First-principles data

| Compound | Space group | System | Theory | Remark | Result | expt. |
|---|---|---|---|---|---|---|
| ilmenite CdSnO3 | R-3 | (0001) surface, 14.8 Å film | DFT (LDA) | - | ionization potential (IP) 6.7 eV | - |
| Sc2BiAlO6 | R3 | - | DFT-PBE | - | cell volume per atom 12 Å3/atom | - |
| rhombohedral GaBP2 | R3m, #160 | - | DFT-PBE | - | theoretical minimum vertical band gap 1.324 eV | - |
| TaS2 | - | 2D form | DFT (LDA) | - | WF 5.4 eV | - |
| InAlN2 | Pmc21 | - | HSE06@PBE | - | theoretical energy gap 2.6 eV | Al0.5In0.5N (alloy, wurtzite, P63mc): optical gap 2.56 eV (film, sputtered on sapphire, degenerate n-type 10^20-10^21 cm-3, Burstein-Moss shifted) |
| orthorhombic CoPt2Ni | Pmmm, #47 | (110) face, d_slab = 6.5 Å | DFT-PBE | - | WF 5.2 eV | - |
| rhombohedral InAlO3 | R3c, #161 | (11-20) face, d_slab = 7.7 Å | PBE+D3 | doubtful: it includes the strain energy of another functional's geometry | surface energy σ 1.6 J/m2 | - |
| cubic Si4GeC3 | P-43m, #215 | - | DFT (r2SCAN) | - | lattice constant a 4.660 Å | - |
| Bi2Sb2STe4Se | Cm | - | PBE+D3(BJ) | - | ρ_calc 7.078 g/cm³; mean nearest-neighbour (NN) spacing 2.950 Å; lattice constant a 19.62 Å; unit-cell parameter b 4.229 Å; cell parameter along the c axis 7.315 Å; β (conventional cell) 97.40 deg | - |
| trigonal Cs5AgSe3 | P31m, #157 | Vac(Cs)⁰ (3-fold site), 27 atoms per supercell, pure elements as reference | PET-OMat-S (machine-learned potential) | - | energy of formation 1.5 eV | - |
| MnAl2O4 | I41/amd | Ga substituting for Al, 1 in 8 | DFT-PBEsol | - | total spin magnetic moment of the cell 0.000 μB; maximum atom-resolved spin moment 4.756 μB | - |
| orthorhombic ordered W0.5Mo0.5N | Pnnm, #58 | (100) face, d_slab = 9.8 Å | DFT-PBEsol | doubtful: it includes the strain energy of another functional's geometry | surface energy σ 2.5 J/m2 | - |
| orthorhombic BaPbHfZrO6 | Pmmm, #47 | - | DFT-PBEsol | doubtful | effective mass of electrons 0.65 m_0 | - |
| orthorhombic HfZr2Ni3Al3 | Amm2, #38 | (010) face, d_slab = 5.9 Å | DFT-PBEsol | - | density of states within about 0.2 eV of the Fermi energy 1.006 states/eV per atom | - |
| K4Se3S3 | P1 | - | PBE+D4 | doubtful: it includes the strain energy of another functional's geometry | formation energy referenced to the Cmc21 phases of K2S3 and K2Se3 29.12 meV atom⁻¹ | - |
| LuNbO4 | P21 | - | DFT-PBE | - | lattice constant a 5.195 Å; unit-cell parameter b 5.191 Å; cell parameter along the c axis 5.398 Å; ρ_calc 7.666 g/cm³; mean nearest-neighbour (NN) spacing 2.020 Å; β (conventional cell) 98.95 deg | - |